Simulation summary

When the etch reaction of SiHF2-SiH3 with NH4⁺/F⁻ (silicon cluster model, Si-Si bond breaking, aqueous) (3 additional explicit water molecules, 1 M preassociated etchant, associative pathway) is calculated with DLPNO-CCSD(T)/CBS//B3LYP-D4 plus ωB97M-V/SMD solvation (remark: this method missed its lab check), the Gibbs energy of the reactant complex relative to the separated reactants (25 °C) is 25.9 kJ/mol, the Gibbs energy of the first transition state relative to the separated reactants (Si-F forms and Si-O forms, 25 °C) is 65.0 kJ/mol, the Gibbs energy of the first intermediate relative to the separated reactants (adduct, 25 °C) is 26.3 kJ/mol, the Gibbs energy of the second transition state relative to the separated reactants (Si-Si breaks, 25 °C) is 65.5 kJ/mol, the Gibbs energy of the second intermediate relative to the separated reactants (with the bond broken and a new group on the center, 25 °C) is 45.3 kJ/mol and the Gibbs energy of the product complex relative to the separated reactants (25 °C) is -131.5 kJ/mol.
When an intermediate species in the vapor-phase oxidative addition Mo(C6H6)(CO)2 + CH4 → MoH(C6H6)(CH3)(CO)2 (singlet spin state, has both the bonds the reaction breaks and those it forms, lies off the path) is calculated with ωB97X-D3(BJ), the C-H distance (bond that the reaction breaks) is 1.12 Å, the C-H Mayer bond order (bond that the reaction breaks) is 0.89, the Mo-C distance (bond that the reaction forms) is 2.67 Å, the Mo-C Mayer bond order (bond that the reaction forms) is 0.21, the Mo-H distance (bond that the reaction forms) is 2.16 Å and the Mo-H Mayer bond order (bond that the reaction forms) is 0.10.
We ran r2SCAN on an O atom (bonded to 2 In and 1 Ga; to 1 In and 2 Ga without the defect; 2.55 Å from the defect) at an O vacancy holding one H (charge +1; as H on metal; the missing O was bonded to 3 In and 1 Ga; nearest metals In at 2.5 Å, In at 2.5 Å, In at 2.7 Å, Ga at 2.7 Å and In at 3.0 Å) in amorphous ternary oxide containing indium and gallium in a mole ratio of 1 to 1 (remark: not checked against measurements; a learned potential made the glass; includes a lasting rearrangement of the glass; without the cell's charged background, about 0.2 eV higher per unit of positive charge; with the core hole its sign may differ) and found that its initial-state O 1s binding-energy shift (relative to its element's mean in the defect-free film) is -0.06 eV and its initial-state O 1s binding-energy shift (relative to the same atom without the defect) is 0.20 eV.
We ran r2SCAN+rVV10 on rescaled rev-vdW-DF2 geometries on the outward C diffusion step at the TiSi(210) surface terminated by Si and Ti (axes b < c < a, 1.0 C atoms/nm², from its most stable site 2.15 to 4.3 Å deep to that up to 2.15 Å deep) (remark: not checked against measurements) and found that its overall barrier (without zero-point energy) is 1.48 eV.
When a single Os adatom on Hf(0001) is calculated with PBEsol, the distance to the nearest Hf atom (at the easiest hop's saddle) is 2.49 Å, the height above the clean surface's outermost atom (at the easiest hop's saddle) is 1.73 Å and the magnitude of its Hirshfeld spin moment (at the easiest hop's saddle) is 0.00 μB.
When Pd/Ru(0001) (single adatom) is calculated with transition-state theory on PBEsol with r2SCAN+rVV10's prefactor (remark: the same calculation in r2SCAN+rVV10 missed its lab check on barriers; only a scale, as the barrier is under 3 kT), the rate per path of hopping in the easiest direction (400 °C) is 1.1e+11 s⁻¹.
When a Ga atom (bonded to 5 O at 1.84 to 2.05 Å) in amorphous ternary oxide containing indium and gallium in a mole ratio of 1 to 5 (no defects, quench #8) is calculated with r2SCAN (remark: such values missed their lab check; a learned potential made the glass), the quadrupole coupling C_Q of ⁷¹Ga is -11.7 MHz and the field-gradient asymmetry η is 0.19.
We ran r2SCAN ΔSCF on Ga on Al's site next to Mg on Al's site in wurtzite AlN in P63mc (charge -1, atom: N with 2 Al at 1.83 Å, 1 Ga at 1.91 Å and 1 Mg at 2.01 Å, 1.9 Å from the defect) (remark: such values missed their lab check) and found that its core-level N 1s binding-energy shift (relative to the perfect crystal) is -1.09 eV, its initial-state part of the N 1s shift (relative to the perfect crystal) is -0.96 eV and its final-state (screening) part of the N 1s shift (relative to the perfect crystal) is -0.13 eV.
When substitutional Ga on an Si site near the amorphous SiO2/amorphous InGaZnO4 interface (5.7 Å into the amorphous SiO2 from interface 1, at a site bonded to 4 O, Fermi level at the VBM of amorphous InGaZnO4, against α-Ga and Si) is calculated with r2SCAN (remark: one site in one model; not checked against measurements), the formation energy (charge -1) is 6.20 eV.
We ran PBEsol on amorphous-phase Nb3Al (liquid-quenched) (remark: not fully relaxed; a learned potential made the glass) and found that its shortest distance from Al to the nearest Al is 2.52 Å, its shortest distance from Al to the nearest Nb is 2.55 Å and its shortest distance from Nb to the nearest Nb is 2.44 Å.
We ran HISS + one-dimensional multiphonon theory with HSE06 coupling on an Au_Ge center in rutile GeO2 in #136 (spin-polarized, total moment 1 μB at charge state 0 and 2 μB at charge state -1) (remark: other routes probably dominate; such values missed their lab check badly, and real capture can be far faster) and found that its direct multiphonon capture cross-section at 300 K (electron capture at charge 0) is 4.3e-20 cm².
When a parallel bilayer of Bi2SeTe2 sliding from AbCaB CaBcA to AbCaB AbCaB stacking (sites lettered from the bottom, anions in capitals) is calculated with LDA (remark: not checked against measurements), the lattice constant (fixed at the lone layer's) is 4.226 Å, the sliding barrier (out of AbCaB CaBcA stacking) is 68.05 meV per unit cell, the sliding barrier per area (out of AbCaB CaBcA stacking) is 4.399 meV/Å², the sliding barrier (out of AbCaB AbCaB stacking) is 13.58 meV per unit cell and the peak interlayer shear stress (out of AbCaB CaBcA stacking) is 837 MPa.
When randomly placed S atoms on Al sites in cubic Al3Sc in #221 (defect-to-lattice-site ratio 2.9:100, corresponding to 4% of the aluminum positions) is calculated with r2SCAN on PBEsol geometries, the rough share of the projected density of states at the Fermi level (on Sc) is 67 %, the rough share of the projected density of states at the Fermi level (on Al) is 30 % and the rough share of the projected density of states at the Fermi level (on S) is 3 %.
When gaseous In(OiPr)3 (name: triisopropoxoindium) is calculated with G0W0@ωB97X-D3(BJ)//ωB97X-D3(BJ) (remark: not checked against measurements), the binding energy of occupied level 20 (counted from the highest, with levels of like energy grouped) is 24.9 eV, the binding energy of occupied level 21 (counted from the highest, with levels of like energy grouped) is 24.9 eV and the binding energy of occupied level 22 (counted from the highest, with levels of like energy grouped) is 29.9 eV.
We ran binary-encounter-Bethe (BEB) theory on G0W0 levels//ωB97X-D3(BJ) on gaseous SiHBr2 (name: dibromosilyl radical) (remark: not checked against measurements) and found that its electron energy at the peak of the ionization cross section is 59 eV.
When a (110) superlattice of perovskite BaTiO3 and BaZrO3 (1 and 1 cation planes in turn, stress-free, space group P4mm, pseudocubic axes a ≤ b) is calculated with PBEsol (remark: not checked against measurements; the cell is polar, so this may be a frozen ferroelectric's response), the ionic polarization from formal charges is 17.3 μC/cm².
When the Ta_Sn–Zn_Sn center in rutile SnO2 (charge 0, spin 1/2, about Cs symmetry, nucleus: Sn with 6 O at 2.03 to 2.09 Å, 4.82 Å from the atom with the most spin, mean of 2 alike) is calculated with HSE06 (remark: the isotropic part lacks core polarization), the principal ¹¹⁹Sn hyperfine value (smallest in size) is 11.3 MHz, the principal ¹¹⁹Sn hyperfine value (middle in size) is 13.8 MHz and the principal ¹¹⁹Sn hyperfine value (largest in size) is 13.9 MHz.
When a Ga atom (bonded to 4 O; 2.71 Å from the defect) at interstitial H (charge -1; as H on metal; nearest metals Zn at 1.7 Å, Zn at 1.7 Å, Zn at 2.6 Å, Ga at 2.7 Å and Zn at 2.7 Å) in amorphous ternary oxide containing gallium and zinc in a mole ratio of 1 to 2 is calculated with r2SCAN (remark: such values missed their lab check; a learned potential made the glass; usually not the lowest form at this charge), the quadrupole coupling C_Q of ⁷¹Ga is 16.4 MHz and the field-gradient asymmetry η is 0.19.
When the gas-phase addition WOCl4 + H2S → W(OH)(SH)Cl4 is calculated with PBE0-D3(BJ)//ωB97X-D3(BJ) (remark: not checked against measurements), the activation enthalpy at 298 K (from separated reactants, singlet path) is 90.8 kJ/mol.
We ran HSE06 on r2SCAN geometries on a single interstitial Zn atom in a-SiOCN:H with 11% H (mean of per-cell minimum-energy sites) (remark: not checked against measurements; the glass is a bond-switching model) and found that its transition level above valence band (+2/0) is 1.67 eV.
When a freestanding (-111)-oriented monoclinic Hf0.5Zr0.5O2 (P21/c) thin film with a thickness of 6 cation layers (Hf and Zr in alternate planes, bare, doped with 1 Ge for Hf per 44 Å² cell, dopants in the middle layers) is calculated with r2SCAN+rVV10 (remark: not checked against measurements), the mean change on doping in the bond vectors of cation layer 1 (counted from the surface, mean of both faces) is 0.04 Å, the mean change on doping in the bond vectors of cation layer 2 (counted from the surface, mean of both faces) is 0.07 Å and the mean change on doping in the bond vectors of cation layer 3 (counted from the surface, mean of both faces) is 0.17 Å.
When the recoil ejection of AlF from the surface of (110)-oriented aluminum with 6.7 × 10¹⁴ fluorine atoms/cm² added to its bare surface (AlF recoiling as a unit along the outward normal, bound to the surface by 4 Al–F bonds, its Al initially 1.64 Å below the uppermost atom, 0.90 nm² supercell at 0 K) is calculated with r2SCAN molecular dynamics (remark: not checked against measurements), the outward kinetic energy left to the AlF once it has escaped (estimated after a recoil of 8.25 eV) is 0.55 eV and the outward kinetic energy left to the AlF once it has escaped (estimated after a recoil of 9.7 eV) is 2.03 eV.
When Si2H6* → 2 SiH3* at the Si-terminated Mo3Si(110) surface covered beforehand by 3.7 PF3 per square nanometre (supercell area of 1.35 nm²) is calculated with harmonic transition-state theory on rev-vdW-DF2 (remark: this method missed its lab check on clean surfaces' barriers; the layer rearranges into a higher form than its reference, and a lower one may exist; the saddle is mainly another motion than the bond's breaking), the log10 of the forward rate constant in s⁻¹ (200 °C) is 10.9, the log10 of the forward rate constant in s⁻¹ (300 °C) is 11.1, the log10 of the forward rate constant in s⁻¹ (400 °C) is 11.3, the log10 of the backward rate constant in s⁻¹ (300 °C, per site at unit coverages) is 5.9 and the log10 of the reaction probability per collision from the gas (300 °C, if the layer doesn't block it) is 0.0.
We ran DD-r2SCAN on a N_O center in monoclinic ZrO2 (O site type: 3 × Zr at mean 2.09 Å, spin polarization 1 μB at q = +2 and 0 μB at q = +1, metastable minimum used for q = +2) (remark: one charge is never the lowest (negative U); the host also self-traps holes; such barriers missed their lab check, and real ones can be far lower) and found that its classical capture barrier from the configuration-coordinate curves (hole capture at charge +1) is 0.12 eV and its Marcus capture barrier (hole capture at charge +1) is 0.10 eV.